Computed values

compound; symmetry; theory; formation enthalpy [eV/atom]
La2Au3Si3; Pmmn; r²SCAN; -0.80
tetragonal InZn₃Au₁₂; P4/mmm; r²SCAN; -0.12
monoclinic Zn₃Cu₈Ni; Pm; r²SCAN; -0.06
La3Mg3IrIn2; P-62m; r²SCAN; -0.54
WNiRhPt; I-4m2; r²SCAN; -0.25
monoclinic SnZnSbP; Cc; r2SCAN+rVV10; -0.15
LaCo3Ga2; P6/mmm; r²SCAN; -0.23
tetragonal SnCu₃Pd₄; P4/mmm; r²SCAN; -0.29
cubic IrCa₃Ba; Pm3̄m; r²SCAN; -0.20
hexagonal V₂Rb₃Cl₉; P6₃/mmc; r2SCAN+U+rVV10; -1.89
tetragonal HgLi₂O₂; I4/mmm; r²SCAN; -1.36
tetragonal MgRb₄H₆; P4/mnc; r²SCAN; -0.25
orthorhombic Al₂Au₆Ag; Amm2; r²SCAN; -0.15
rhombohedral GaPt₃Ca₂; R3̄m; r²SCAN; -1.05
NiGaSb; F-43m; r²SCAN; -0.23
cubic PdZrMg₂; F4̄3m; r²SCAN; -0.34
monoclinic C₁₀H₁₃BrN₂O₄; P2₁; r2SCAN+rVV10; -0.28
Y2Ir2Zn3; C2/m; r²SCAN; -0.65
Co2(CO3)Cl2; P21/m; r2SCAN+U+rVV10; -1.18
tetragonal MgAgSrF₆; P4₂nm; r²SCAN; -3.03
monoclinic Sc₄YLa₃O₁₂; Pm; r²SCAN; -3.83
tetragonal AgMgCa₄; P4/mmm; r²SCAN; -0.12
hexagonal NbYB₄; P6/mmm; r²SCAN; -0.79
tetragonal CuPd₉Cr₂; P4/mmm; r²SCAN; -0.12
hexagonal RuMn₃Ti₂; P6₃/mmc; r²SCAN; -0.23
tetragonal GaMnCu₂Se₄; I4̄; r²SCAN; -0.57
triclinic FeLi₃HP₂O₈; P1̄; r2SCAN+U; -2.32
monoclinic RuZr₂Si₂; C2/m; r²SCAN; -0.97
Ba2MnPoO6; Fm-3m; r2SCAN+U; -2.27
tetragonal TlCs₄Br₅; I4; r2SCAN+rVV10; -1.79
monoclinic UNa₃I₂Br₆; C2/m; r2SCAN+U; -1.45
tetragonal AlZn₃Cu₄Ca₂; P4̄m2; r²SCAN; -0.19